[r2SCAN+rVV10] ordered MgTe0.75S0.25 [Pmm2]: E_b (hydrogenic donor) = 81.2 meV, effective donor Bohr radius a_D = 12.4 Å, total (electronic + ionic) dielectric constant ε_0 for screening of a point charge = 7.2
[GGA-PBEsol] Pd2SrAs2 [I4/mmm]: theoretical density = 7.72 g cm⁻³, signed distance to the hull of all other phases (positive above) = 5 meV per atom, electronic DOS g(E_F) = 0.37 per eV per atom